crystal	symmetry	method	theoretical minimum vertical band gap [eV]
ordered Cd0.5Zn0.5SiO3	R3, No. 146	HSE06@PBE	4.972